Relaxed structures from a DFT study of Mg at the Σ9 (114)[1-10] symmetric tilt grain boundary in fcc Rh

They can include metastable forms and reference structures, such as a clean host or a free molecule. Learned potentials proposed many of the starting structures, and made any amorphous part.

A periodic cell (MgRh215), relaxed in r2SCAN with the first 32 atoms held:
216
Lattice="10.7498 0 0 5.3749 11.4019 0 0 0 24.5042" pbc="T T T"
Rh 3.359 2.843 0.064
Rh 6.047 2.843 0.064
Rh 8.734 2.843 0.064
Rh 11.422 2.843 0.064
Rh 6.047 10.683 0.658
Rh 8.734 10.683 0.658
Rh 11.422 10.683 0.658
Rh 14.109 10.683 0.658
Rh 3.359 6.33 1.08
Rh 6.047 6.33 1.08
Rh 8.734 6.33 1.08
Rh 11.422 6.33 1.08
Rh 2.016 1.375 1.727
Rh 4.703 1.375 1.727
Rh 7.39 1.375 1.727
Rh 10.078 1.375 1.727
Rh 3.359 7.076 22.777
Rh 6.047 7.076 22.777
Rh 8.734 7.076 22.777
Rh 11.422 7.076 22.777
Rh 2.016 0.629 23.424
Rh 4.703 0.629 23.424
Rh 7.39 0.629 23.424
Rh 10.078 0.629 23.424
Rh 4.703 4.982 23.847
Rh 7.39 4.982 23.847
Rh 10.078 4.982 23.847
Rh 12.766 4.982 23.847
Rh 4.703 8.544 24.44
Rh 7.39 8.544 24.44
Rh 10.078 8.544 24.44
Rh 12.766 8.544 24.44
Rh 2.015 4.12 2.224
Rh 4.702 4.122 2.224
Rh 7.39 4.122 2.219
Rh 10.078 4.121 2.225
Rh 6.046 8.623 2.24
Rh 8.733 8.623 2.24
Rh 11.422 8.624 2.24
Rh 14.107 8.624 2.24
Rh 6.046 11.059 3.196
Rh 8.735 11.059 3.196
Rh 11.421 11.062 3.198
Rh 14.11 11.062 3.198
Rh 4.702 6.62 3.372
Rh 7.391 6.622 3.372
Rh 10.079 6.62 3.372
Rh 12.766 6.62 3.374
Rh 3.359 2.263 3.843
Rh 6.049 2.267 3.839
Rh 8.733 2.267 3.839
Rh 11.422 2.263 3.843
Rh 4.704 9.163 4.444
Rh 7.39 9.162 4.448
Rh 10.077 9.163 4.444
Rh 12.765 9.165 4.447
Rh 3.358 4.722 4.649
Rh 6.048 4.722 4.643
Rh 8.732 4.722 4.643
Rh 11.422 4.722 4.649
Rh 2.016 0.371 5.325
Rh 4.713 0.371 5.316
Rh 7.391 0.372 5.327
Rh 10.069 0.371 5.316
Rh 6.044 7.219 5.623
Rh 8.738 7.219 5.623
Rh 11.424 7.225 5.626
Rh 14.108 7.225 5.627
Rh 2.016 2.841 6.136
Rh 4.706 2.847 6.119
Rh 7.391 2.846 6.127
Rh 10.075 2.847 6.119
Rh 6.048 9.874 6.631
Rh 8.733 9.874 6.631
Rh 11.42 9.875 6.634
Rh 14.111 9.875 6.634
Rh 4.708 5.328 6.912
Rh 7.391 5.319 6.919
Rh 10.073 5.327 6.912
Rh 12.765 5.317 6.924
Rh 0.667 0.969 7.581
Rh 3.365 0.969 7.581
Rh 6.044 0.971 7.599
Rh 8.739 0.971 7.599
Rh 4.706 7.936 7.813
Rh 7.391 7.915 7.806
Rh 10.076 7.937 7.813
Rh 12.766 7.931 7.814
Rh 3.364 3.435 8.387
Rh 6.042 3.425 8.4
Rh 8.739 3.425 8.399
Rh 11.417 3.435 8.388
Rh 7.391 10.464 8.879
Rh 10.066 10.489 8.892
Rh 12.766 10.482 8.887
Rh 15.465 10.489 8.893
Rh 6.045 6.026 9.048
Rh 8.736 6.026 9.048
Rh 3.361 6.037 9.051
Rh 11.42 6.037 9.051
Rh 7.392 1.571 10.027
Rh 6.048 8.465 10.018
Rh 8.736 8.465 10.018
Rh 11.421 8.475 10.018
Rh 14.112 8.475 10.018
Mg 2.017 1.564 10.065
Rh 4.726 1.572 10.066
Rh 10.058 1.572 10.066
Rh 4.692 4.305 10.513
Rh 7.391 4.304 10.513
Rh 10.09 4.305 10.513
Rh 12.766 4.324 10.516
Rh 6.04 10.728 11.208
Rh 8.742 10.727 11.209
Rh 11.421 10.757 11.188
Rh 14.11 10.757 11.188
Rh 3.361 6.406 11.591
Rh 6.048 6.398 11.581
Rh 8.732 6.398 11.58
Rh 11.419 6.406 11.591
Rh 3.361 2.892 12.225
Rh 6.042 2.88 12.207
Rh 8.738 2.879 12.207
Rh 11.419 2.891 12.224
Rh 4.696 8.523 12.338
Rh 7.39 8.527 12.332
Rh 10.084 8.522 12.338
Rh 12.765 8.544 12.326
Rh 2.015 0.722 12.904
Rh 4.7 0.734 12.905
Rh 7.39 0.736 12.899
Rh 10.081 0.734 12.905
Rh 7.391 5.088 13.348
Rh 12.765 5.08 13.34
Rh 4.71 5.1 13.356
Rh 10.072 5.1 13.355
Rh 6.045 10.034 13.971
Rh 8.735 10.034 13.971
Rh 11.422 10.039 13.971
Rh 14.108 10.039 13.971
Rh 2.016 2.784 14.502
Rh 4.707 2.789 14.508
Rh 7.391 2.789 14.501
Rh 10.075 2.789 14.508
Rh 6.048 7.288 14.499
Rh 8.734 7.287 14.5
Rh 11.422 7.291 14.494
Rh 14.11 7.291 14.493
Rh 4.704 0.347 15.449
Rh 7.391 0.348 15.445
Rh 10.078 0.348 15.449
Rh 2.016 0.342 15.459
Rh 3.357 4.787 15.637
Rh 6.048 4.787 15.64
Rh 8.733 4.787 15.64
Rh 11.424 4.787 15.638
Rh 4.703 9.145 16.098
Rh 7.391 9.143 16.095
Rh 10.08 9.145 16.098
Rh 12.766 9.145 16.095
Rh 3.359 2.24 16.703
Rh 6.047 2.241 16.702
Rh 8.735 2.241 16.702
Rh 11.422 2.24 16.703
Rh 4.702 6.684 16.911
Rh 7.39 6.685 16.912
Rh 10.078 6.684 16.91
Rh 12.765 6.685 16.907
Rh 6.045 11.029 17.581
Rh 8.735 11.028 17.581
Rh 11.422 11.029 17.58
Rh 14.108 11.029 17.58
Rh 2.016 4.182 17.886
Rh 4.703 4.182 17.886
Rh 7.391 4.181 17.888
Rh 10.078 4.182 17.886
Rh 6.046 8.557 18.381
Rh 8.735 8.557 18.381
Rh 11.422 8.557 18.381
Rh 14.108 8.557 18.381
Rh 2.015 1.526 18.883
Rh 4.704 1.525 18.884
Rh 7.39 1.527 18.882
Rh 10.076 1.525 18.884
Rh 3.36 6.085 19.182
Rh 6.047 6.085 19.182
Rh 8.734 6.085 19.182
Rh 11.421 6.085 19.182
Rh 7.391 10.429 19.853
Rh 10.078 10.429 19.854
Rh 12.766 10.43 19.855
Rh 15.454 10.429 19.855
Rh 3.359 3.466 20.064
Rh 6.046 3.466 20.066
Rh 8.734 3.466 20.066
Rh 11.421 3.466 20.064
Rh 4.702 7.971 20.662
Rh 7.389 7.971 20.662
Rh 10.077 7.971 20.662
Rh 12.764 7.971 20.662
Rh 0.671 0.921 21.134
Rh 3.358 0.921 21.133
Rh 6.046 0.921 21.134
Rh 8.734 0.921 21.134
Rh 4.702 5.362 21.309
Rh 7.39 5.362 21.309
Rh 10.078 5.362 21.309
Rh 12.765 5.362 21.309
Rh 2.015 2.924 22.266
Rh 4.702 2.924 22.267
Rh 7.39 2.924 22.266
Rh 10.078 2.924 22.267
Rh 6.046 9.823 22.282
Rh 8.734 9.823 22.282
Rh 11.421 9.823 22.283
Rh 14.108 9.823 22.283

A periodic cell (MgRh215), relaxed in r2SCAN with the first 32 atoms held:
216
Lattice="10.7498 0 0 5.3749 11.4019 0 0 0 24.5042" pbc="T T T"
Rh 3.359 2.843 0.064
Rh 6.047 2.843 0.064
Rh 8.734 2.843 0.064
Rh 11.422 2.843 0.064
Rh 6.047 10.683 0.658
Rh 8.734 10.683 0.658
Rh 11.422 10.683 0.658
Rh 14.109 10.683 0.658
Rh 3.359 6.33 1.08
Rh 6.047 6.33 1.08
Rh 8.734 6.33 1.08
Rh 11.422 6.33 1.08
Rh 2.016 1.375 1.727
Rh 4.703 1.375 1.727
Rh 7.39 1.375 1.727
Rh 10.078 1.375 1.727
Rh 3.359 7.076 22.777
Rh 6.047 7.076 22.777
Rh 8.734 7.076 22.777
Rh 11.422 7.076 22.777
Rh 2.016 0.629 23.424
Rh 4.703 0.629 23.424
Rh 7.39 0.629 23.424
Rh 10.078 0.629 23.424
Rh 4.703 4.982 23.847
Rh 7.39 4.982 23.847
Rh 10.078 4.982 23.847
Rh 12.766 4.982 23.847
Rh 4.703 8.544 24.44
Rh 7.39 8.544 24.44
Rh 10.078 8.544 24.44
Rh 12.766 8.544 24.44
Rh 2.014 4.122 2.223
Rh 4.702 4.121 2.224
Rh 7.388 4.121 2.224
Rh 10.076 4.122 2.222
Rh 6.046 8.624 2.245
Rh 8.731 8.625 2.24
Rh 11.42 8.624 2.239
Rh 14.11 8.625 2.24
Rh 6.047 11.062 3.197
Rh 8.735 11.063 3.198
Rh 11.422 11.063 3.199
Rh 14.109 11.063 3.198
Rh 4.703 6.622 3.373
Rh 7.39 6.622 3.373
Rh 10.079 6.621 3.373
Rh 12.765 6.621 3.373
Rh 3.36 2.265 3.843
Rh 6.047 2.266 3.844
Rh 8.734 2.265 3.842
Rh 11.422 2.266 3.841
Rh 4.699 9.169 4.447
Rh 7.393 9.169 4.447
Rh 10.079 9.165 4.44
Rh 12.764 9.165 4.44
Rh 3.36 4.723 4.646
Rh 6.046 4.725 4.648
Rh 8.732 4.723 4.646
Rh 11.421 4.725 4.648
Rh 2.014 0.38 5.331
Rh 4.704 0.377 5.332
Rh 7.39 0.377 5.332
Rh 10.08 0.38 5.331
Rh 6.047 7.225 5.627
Rh 8.735 7.224 5.623
Rh 11.422 7.229 5.63
Rh 14.108 7.224 5.623
Rh 2.013 2.847 6.12
Rh 4.703 2.848 6.124
Rh 7.39 2.847 6.124
Rh 10.08 2.847 6.12
Rh 6.047 9.873 6.628
Rh 8.727 9.872 6.617
Rh 11.422 9.879 6.631
Rh 14.116 9.872 6.617
Rh 4.705 5.323 6.919
Rh 7.389 5.323 6.919
Rh 10.074 5.321 6.915
Rh 12.769 5.321 6.915
Rh 0.672 0.977 7.612
Rh 3.361 0.977 7.608
Rh 6.047 0.965 7.621
Rh 8.734 0.978 7.608
Rh 4.702 7.936 7.812
Rh 7.392 7.936 7.813
Rh 10.082 7.939 7.815
Rh 12.762 7.939 7.814
Rh 3.354 3.446 8.388
Rh 6.047 3.436 8.403
Rh 8.74 3.447 8.388
Rh 11.422 3.448 8.399
Rh 7.398 10.477 8.881
Rh 10.069 10.474 8.884
Rh 12.774 10.473 8.884
Rh 15.446 10.477 8.881
Rh 3.359 6.035 9.047
Rh 8.734 6.035 9.047
Rh 11.421 6.017 9.046
Rh 6.047 6.038 9.052
Rh 2.019 1.569 10.032
Rh 4.688 1.621 9.996
Rh 7.405 1.621 9.995
Rh 10.074 1.568 10.033
Rh 6.047 8.476 10.019
Rh 8.746 8.476 10.018
Rh 11.422 8.462 10.019
Rh 14.099 8.476 10.018
Rh 4.705 4.32 10.522
Rh 7.389 4.32 10.522
Rh 10.075 4.31 10.521
Rh 12.769 4.311 10.521
Rh 8.711 10.746 11.191
Rh 14.132 10.747 11.191
Rh 6.047 10.78 11.169
Mg 11.422 10.817 11.174
Rh 3.359 6.4 11.582
Rh 6.047 6.41 11.592
Rh 8.735 6.4 11.582
Rh 11.421 6.41 11.595
Rh 6.046 2.824 12.18
Rh 3.364 2.857 12.191
Rh 8.729 2.857 12.192
Rh 11.421 2.861 12.192
Rh 4.701 8.536 12.327
Rh 7.391 8.537 12.327
Rh 10.075 8.53 12.33
Rh 12.767 8.529 12.33
Rh 2.009 0.725 12.914
Rh 4.674 0.719 12.927
Rh 7.418 0.719 12.927
Rh 10.084 0.725 12.914
Rh 4.703 5.075 13.332
Rh 7.391 5.074 13.332
Rh 10.078 5.077 13.338
Rh 12.766 5.077 13.338
Rh 6.046 10.028 13.973
Rh 8.735 10.034 13.968
Rh 11.421 10.024 13.976
Rh 14.107 10.034 13.968
Rh 2.018 2.785 14.495
Rh 4.708 2.791 14.5
Rh 7.386 2.791 14.5
Rh 10.076 2.785 14.495
Rh 6.048 7.283 14.473
Rh 8.734 7.281 14.507
Rh 11.423 7.291 14.475
Rh 14.111 7.281 14.508
Rh 2.015 0.343 15.45
Rh 4.708 0.342 15.453
Rh 7.386 0.342 15.453
Rh 10.078 0.343 15.45
Rh 3.357 4.785 15.63
Rh 6.047 4.786 15.632
Rh 8.737 4.785 15.63
Rh 11.422 4.785 15.629
Rh 4.704 9.14 16.093
Rh 7.392 9.139 16.093
Rh 10.076 9.137 16.101
Rh 12.769 9.137 16.101
Rh 3.36 2.238 16.696
Rh 6.047 2.237 16.7
Rh 8.734 2.237 16.696
Rh 11.422 2.237 16.697
Rh 4.704 6.679 16.903
Rh 7.388 6.679 16.904
Rh 10.077 6.679 16.909
Rh 12.764 6.679 16.909
Rh 6.046 11.025 17.579
Rh 8.733 11.024 17.58
Rh 11.421 11.024 17.582
Rh 14.109 11.024 17.579
Rh 2.016 4.178 17.881
Rh 4.703 4.179 17.881
Rh 7.391 4.179 17.881
Rh 10.078 4.178 17.881
Rh 6.047 8.555 18.38
Rh 8.734 8.554 18.381
Rh 11.422 8.553 18.381
Rh 14.109 8.554 18.381
Rh 2.015 1.525 18.879
Rh 4.702 1.524 18.881
Rh 7.39 1.524 18.881
Rh 10.077 1.525 18.879
Rh 3.361 6.081 19.179
Rh 6.047 6.082 19.177
Rh 8.734 6.081 19.179
Rh 11.422 6.08 19.18
Rh 7.391 10.428 19.854
Rh 10.078 10.427 19.856
Rh 12.766 10.427 19.855
Rh 15.453 10.428 19.854
Rh 3.359 3.465 20.062
Rh 6.046 3.465 20.062
Rh 8.734 3.465 20.063
Rh 11.421 3.466 20.062
Rh 4.702 7.969 20.66
Rh 7.389 7.969 20.66
Rh 10.077 7.969 20.661
Rh 12.764 7.969 20.661
Rh 0.671 0.921 21.132
Rh 3.359 0.92 21.132
Rh 6.046 0.92 21.132
Rh 8.734 0.92 21.132
Rh 4.702 5.361 21.308
Rh 7.39 5.361 21.308
Rh 10.077 5.361 21.309
Rh 12.765 5.361 21.309
Rh 2.015 2.924 22.266
Rh 4.702 2.924 22.265
Rh 7.39 2.924 22.265
Rh 10.077 2.923 22.266
Rh 6.046 9.823 22.28
Rh 8.733 9.823 22.28
Rh 11.421 9.823 22.284
Rh 14.109 9.823 22.281

A periodic cell (MgRh215), relaxed in r2SCAN with the first 32 atoms held:
216
Lattice="10.7498 0 0 5.3749 11.4019 0 0 0 24.5042" pbc="T T T"
Rh 3.359 2.843 0.064
Rh 6.047 2.843 0.064
Rh 8.734 2.843 0.064
Rh 11.422 2.843 0.064
Rh 6.047 10.683 0.658
Rh 8.734 10.683 0.658
Rh 11.422 10.683 0.658
Rh 14.109 10.683 0.658
Rh 3.359 6.33 1.08
Rh 6.047 6.33 1.08
Rh 8.734 6.33 1.08
Rh 11.422 6.33 1.08
Rh 2.016 1.375 1.727
Rh 4.703 1.375 1.727
Rh 7.39 1.375 1.727
Rh 10.078 1.375 1.727
Rh 3.359 7.076 22.777
Rh 6.047 7.076 22.777
Rh 8.734 7.076 22.777
Rh 11.422 7.076 22.777
Rh 2.016 0.629 23.424
Rh 4.703 0.629 23.424
Rh 7.39 0.629 23.424
Rh 10.078 0.629 23.424
Rh 4.703 4.982 23.847
Rh 7.39 4.982 23.847
Rh 10.078 4.982 23.847
Rh 12.766 4.982 23.847
Rh 4.703 8.544 24.44
Rh 7.39 8.544 24.44
Rh 10.078 8.544 24.44
Rh 12.766 8.544 24.44
Rh 2.014 4.122 2.226
Rh 4.702 4.121 2.224
Rh 7.39 4.12 2.225
Rh 10.077 4.123 2.226
Rh 6.046 8.623 2.239
Rh 8.734 8.623 2.239
Rh 11.42 8.623 2.24
Rh 14.108 8.623 2.239
Rh 6.047 11.061 3.197
Rh 8.734 11.06 3.196
Rh 11.422 11.06 3.198
Rh 14.109 11.06 3.196
Rh 4.703 6.621 3.373
Rh 7.39 6.621 3.373
Rh 10.078 6.621 3.374
Rh 12.765 6.621 3.374
Rh 3.359 2.265 3.843
Rh 6.046 2.265 3.843
Rh 8.735 2.265 3.843
Rh 11.422 2.267 3.843
Rh 4.702 9.164 4.442
Rh 7.39 9.163 4.442
Rh 10.078 9.164 4.443
Rh 12.764 9.164 4.442
Rh 6.046 4.724 4.648
Rh 8.734 4.723 4.65
Rh 3.358 4.724 4.65
Rh 11.421 4.725 4.654
Rh 2.015 0.377 5.324
Rh 4.703 0.377 5.326
Rh 7.391 0.377 5.326
Rh 10.079 0.377 5.324
Rh 6.047 7.226 5.627
Rh 8.735 7.222 5.626
Rh 11.422 7.223 5.628
Rh 14.109 7.222 5.626
Rh 2.015 2.849 6.127
Rh 10.079 2.849 6.127
Rh 4.704 2.851 6.122
Rh 7.39 2.851 6.122
Rh 6.047 9.871 6.627
Rh 8.733 9.873 6.623
Rh 11.421 9.878 6.626
Rh 14.109 9.873 6.623
Rh 4.704 5.319 6.921
Rh 7.388 5.319 6.921
Rh 10.077 5.319 6.926
Rh 12.766 5.32 6.926
Rh 0.672 0.973 7.599
Rh 3.365 0.97 7.583
Rh 6.047 0.977 7.598
Rh 8.729 0.97 7.582
Rh 4.699 7.931 7.811
Rh 7.396 7.932 7.811
Rh 10.08 7.938 7.811
Rh 12.764 7.938 7.811
Rh 3.358 3.425 8.411
Rh 6.047 3.435 8.408
Rh 8.736 3.424 8.411
Rh 11.422 3.428 8.429
Rh 7.391 10.478 8.874
Rh 10.079 10.482 8.879
Rh 12.764 10.482 8.878
Rh 15.452 10.478 8.874
Rh 3.37 6.047 9.048
Rh 8.724 6.048 9.048
Rh 6.047 6.043 9.054
Rh 11.421 6.033 9.056
Rh 2.032 1.561 9.989
Rh 4.704 1.579 10.027
Rh 7.391 1.578 10.028
Rh 10.062 1.559 9.989
Rh 6.048 8.489 10.018
Rh 8.735 8.482 10.017
Rh 11.423 8.476 10.015
Rh 14.109 8.482 10.017
Rh 4.697 4.325 10.522
Rh 7.398 4.325 10.521
Rh 10.065 4.327 10.528
Rh 12.779 4.327 10.528
Rh 6.047 10.801 11.168
Rh 8.731 10.779 11.173
Rh 11.422 10.774 11.177
Rh 14.112 10.779 11.173
Rh 3.362 6.416 11.593
Rh 6.047 6.419 11.593
Rh 8.731 6.416 11.593
Rh 11.421 6.404 11.585
Mg 11.421 2.849 12.136
Rh 3.405 2.859 12.2
Rh 6.047 2.862 12.19
Rh 8.688 2.858 12.2
Rh 4.701 8.557 12.319
Rh 7.391 8.556 12.319
Rh 10.079 8.551 12.319
Rh 12.763 8.552 12.319
Rh 2.016 0.724 12.913
Rh 4.7 0.716 12.913
Rh 7.392 0.716 12.913
Rh 10.077 0.724 12.912
Rh 4.702 5.081 13.339
Rh 7.392 5.082 13.339
Rh 10.076 5.098 13.343
Rh 12.768 5.099 13.344
Rh 6.046 10.035 13.968
Rh 8.741 10.018 13.99
Rh 11.421 10.024 13.981
Rh 14.102 10.018 13.99
Rh 2.012 2.792 14.495
Rh 4.697 2.782 14.499
Rh 7.397 2.783 14.499
Rh 10.082 2.791 14.495
Rh 6.048 7.278 14.474
Rh 8.726 7.307 14.513
Rh 11.422 7.271 14.47
Rh 14.118 7.308 14.512
Rh 2.016 0.349 15.445
Rh 4.702 0.342 15.45
Rh 7.392 0.342 15.45
Rh 10.078 0.349 15.445
Rh 3.358 4.787 15.626
Rh 6.047 4.781 15.628
Rh 8.736 4.787 15.626
Rh 11.422 4.78 15.621
Rh 4.706 9.14 16.097
Rh 7.389 9.14 16.097
Rh 10.078 9.137 16.099
Rh 12.766 9.137 16.099
Rh 3.367 2.233 16.71
Rh 6.047 2.238 16.698
Rh 8.727 2.233 16.709
Rh 11.422 2.245 16.695
Rh 4.704 6.68 16.91
Rh 7.387 6.68 16.91
Rh 10.077 6.679 16.908
Rh 12.765 6.679 16.908
Rh 6.046 11.026 17.576
Rh 8.731 11.026 17.581
Rh 11.421 11.024 17.58
Rh 14.111 11.025 17.58
Rh 2.018 4.18 17.881
Rh 4.705 4.183 17.881
Rh 7.389 4.183 17.881
Rh 10.077 4.18 17.881
Rh 6.046 8.556 18.38
Rh 8.735 8.555 18.382
Rh 11.422 8.554 18.38
Rh 14.108 8.554 18.381
Rh 2.013 1.524 18.882
Rh 4.697 1.527 18.876
Rh 7.395 1.527 18.876
Rh 10.079 1.524 18.882
Rh 3.36 6.082 19.18
Rh 6.047 6.084 19.182
Rh 8.734 6.082 19.179
Rh 11.422 6.081 19.18
Rh 7.39 10.427 19.854
Rh 10.079 10.428 19.854
Rh 12.766 10.428 19.854
Rh 15.454 10.427 19.855
Rh 3.359 3.466 20.063
Rh 6.046 3.463 20.064
Rh 8.734 3.467 20.063
Rh 11.421 3.464 20.062
Rh 4.702 7.97 20.663
Rh 7.389 7.971 20.663
Rh 10.076 7.969 20.662
Rh 12.764 7.97 20.662
Rh 0.671 0.92 21.134
Rh 3.36 0.921 21.132
Rh 6.046 0.921 21.126
Rh 8.732 0.921 21.132
Rh 4.703 5.361 21.309
Rh 7.39 5.361 21.309
Rh 10.078 5.362 21.308
Rh 12.764 5.362 21.308
Rh 2.015 2.924 22.266
Rh 4.703 2.923 22.265
Rh 7.39 2.924 22.265
Rh 10.077 2.924 22.266
Rh 6.046 9.824 22.283
Rh 8.733 9.823 22.281
Rh 11.421 9.826 22.279
Rh 14.108 9.823 22.28

A periodic cell (MgRh215), relaxed in r2SCAN with the first 32 atoms held:
216
Lattice="10.7498 0 0 5.3749 11.4019 0 0 0 24.5042" pbc="T T T"
Rh 3.359 2.843 0.064
Rh 6.047 2.843 0.064
Rh 8.734 2.843 0.064
Rh 11.422 2.843 0.064
Rh 6.047 10.683 0.658
Rh 8.734 10.683 0.658
Rh 11.422 10.683 0.658
Rh 14.109 10.683 0.658
Rh 3.359 6.33 1.08
Rh 6.047 6.33 1.08
Rh 8.734 6.33 1.08
Rh 11.422 6.33 1.08
Rh 2.016 1.375 1.727
Rh 4.703 1.375 1.727
Rh 7.39 1.375 1.727
Rh 10.078 1.375 1.727
Rh 3.359 7.076 22.777
Rh 6.047 7.076 22.777
Rh 8.734 7.076 22.777
Rh 11.422 7.076 22.777
Rh 2.016 0.629 23.424
Rh 4.703 0.629 23.424
Rh 7.39 0.629 23.424
Rh 10.078 0.629 23.424
Rh 4.703 4.982 23.847
Rh 7.39 4.982 23.847
Rh 10.078 4.982 23.847
Rh 12.766 4.982 23.847
Rh 4.703 8.544 24.44
Rh 7.39 8.544 24.44
Rh 10.078 8.544 24.44
Rh 12.766 8.544 24.44
Rh 2.013 4.121 2.227
Rh 4.702 4.123 2.225
Rh 7.389 4.122 2.225
Rh 10.077 4.121 2.226
Rh 6.045 8.624 2.239
Rh 8.734 8.626 2.239
Rh 11.42 8.625 2.24
Rh 14.107 8.626 2.239
Rh 6.047 11.063 3.195
Rh 8.736 11.061 3.197
Rh 11.422 11.063 3.198
Rh 14.108 11.062 3.197
Rh 4.7 6.625 3.378
Rh 7.393 6.624 3.377
Rh 10.079 6.622 3.37
Rh 12.764 6.622 3.37
Rh 3.36 2.266 3.842
Rh 6.047 2.268 3.843
Rh 8.733 2.266 3.842
Rh 11.421 2.27 3.842
Rh 4.704 9.17 4.444
Rh 7.389 9.17 4.443
Rh 10.078 9.166 4.447
Rh 12.765 9.166 4.447
Rh 3.358 4.722 4.644
Rh 8.734 4.722 4.644
Rh 6.046 4.725 4.653
Rh 11.421 4.728 4.655
Rh 2.014 0.379 5.322
Rh 4.705 0.377 5.329
Rh 7.389 0.378 5.329
Rh 10.08 0.38 5.322
Rh 6.047 7.223 5.622
Rh 8.727 7.219 5.612
Rh 11.421 7.226 5.631
Rh 14.116 7.219 5.612
Rh 2.02 2.851 6.126
Rh 4.705 2.855 6.123
Rh 7.388 2.855 6.123
Rh 10.074 2.851 6.126
Rh 6.046 9.88 6.629
Rh 8.733 9.883 6.628
Rh 11.421 9.871 6.641
Rh 14.109 9.884 6.627
Rh 4.699 5.326 6.928
Rh 7.393 5.326 6.928
Rh 10.079 5.329 6.926
Rh 12.764 5.328 6.926
Rh 0.672 0.986 7.598
Rh 3.35 0.994 7.582
Rh 6.047 0.976 7.606
Rh 8.744 0.994 7.582
Rh 4.7 7.94 7.805
Rh 7.393 7.94 7.805
Rh 10.066 7.936 7.803
Rh 12.777 7.936 7.803
Rh 3.362 3.443 8.407
Rh 6.047 3.434 8.409
Rh 8.732 3.443 8.407
Rh 11.422 3.429 8.402
Rh 7.392 10.491 8.876
Rh 10.066 10.501 8.873
Rh 12.776 10.5 8.872
Rh 15.451 10.491 8.875
Rh 6.046 6.04 9.055
Rh 11.421 6.021 9.057
Rh 3.35 6.053 9.061
Rh 8.742 6.053 9.06
Rh 2.017 1.583 10.025
Rh 4.704 1.581 10.029
Rh 7.392 1.58 10.028
Rh 10.079 1.583 10.025
Rh 6.047 8.477 10.011
Rh 8.7 8.493 10.017
Mg 11.421 8.473 10.021
Rh 14.144 8.492 10.017
Rh 4.705 4.324 10.527
Rh 7.389 4.324 10.528
Rh 10.079 4.318 10.53
Rh 12.765 4.318 10.53
Rh 6.046 10.777 11.167
Rh 8.744 10.772 11.173
Rh 11.421 10.818 11.151
Rh 14.099 10.772 11.173
Rh 3.351 6.417 11.592
Rh 6.046 6.419 11.594
Rh 8.742 6.417 11.591
Rh 11.421 6.383 11.603
Rh 3.361 2.854 12.192
Rh 6.046 2.852 12.192
Rh 8.731 2.854 12.192
Rh 11.421 2.854 12.194
Rh 10.074 8.549 12.315
Rh 4.695 8.551 12.326
Rh 7.396 8.551 12.326
Rh 12.767 8.55 12.314
Rh 2.015 0.715 12.907
Rh 4.701 0.716 12.926
Rh 7.392 0.716 12.926
Rh 10.077 0.715 12.908
Rh 4.704 5.076 13.333
Rh 7.39 5.076 13.334
Rh 10.068 5.072 13.354
Rh 12.775 5.073 13.354
Rh 6.046 10.025 13.977
Rh 8.731 10.028 13.981
Rh 11.421 10.021 13.956
Rh 14.111 10.028 13.982
Rh 11.422 7.284 14.45
Rh 2.016 2.773 14.495
Rh 4.704 2.78 14.495
Rh 7.39 2.78 14.495
Rh 10.077 2.773 14.495
Rh 6.047 7.282 14.475
Rh 8.73 7.273 14.501
Rh 14.113 7.272 14.502
Rh 2.017 0.337 15.449
Rh 10.077 0.337 15.449
Rh 4.705 0.338 15.455
Rh 7.389 0.338 15.454
Rh 3.359 4.777 15.631
Rh 6.047 4.781 15.629
Rh 8.734 4.777 15.631
Rh 11.422 4.779 15.63
Rh 4.704 9.134 16.098
Rh 7.391 9.134 16.098
Rh 10.082 9.134 16.095
Rh 12.763 9.134 16.095
Rh 3.359 2.235 16.698
Rh 6.047 2.236 16.699
Rh 8.734 2.235 16.698
Rh 11.421 2.232 16.698
Rh 4.702 6.676 16.905
Rh 7.39 6.676 16.904
Rh 10.078 6.677 16.907
Rh 12.763 6.677 16.907
Rh 6.046 11.023 17.581
Rh 8.733 11.021 17.581
Rh 11.421 11.022 17.581
Rh 14.108 11.021 17.581
Rh 2.015 4.175 17.881
Rh 4.703 4.176 17.881
Rh 7.391 4.177 17.881
Rh 10.078 4.175 17.881
Rh 11.421 8.55 18.38
Rh 6.047 8.55 18.379
Rh 8.735 8.551 18.379
Rh 14.108 8.55 18.378
Rh 2.015 1.521 18.881
Rh 4.702 1.522 18.881
Rh 7.39 1.522 18.88
Rh 10.077 1.521 18.881
Rh 3.359 6.078 19.178
Rh 6.047 6.078 19.178
Rh 8.734 6.078 19.178
Rh 11.422 6.078 19.179
Rh 7.39 10.425 19.855
Rh 10.078 10.425 19.856
Rh 12.766 10.425 19.856
Rh 15.454 10.425 19.855
Rh 3.359 3.463 20.063
Rh 6.046 3.463 20.063
Rh 8.733 3.463 20.063
Rh 11.421 3.464 20.061
Rh 4.702 7.967 20.659
Rh 7.389 7.967 20.659
Rh 10.077 7.967 20.661
Rh 12.764 7.967 20.661
Rh 0.671 0.919 21.133
Rh 3.358 0.918 21.132
Rh 6.046 0.919 21.132
Rh 8.734 0.918 21.132
Rh 4.702 5.36 21.308
Rh 7.39 5.36 21.308
Rh 10.077 5.36 21.308
Rh 12.765 5.36 21.308
Rh 2.015 2.923 22.265
Rh 4.702 2.923 22.266
Rh 7.39 2.923 22.265
Rh 10.077 2.923 22.266
Rh 6.045 9.82 22.284
Rh 8.732 9.821 22.28
Rh 11.42 9.822 22.284
Rh 14.108 9.821 22.28
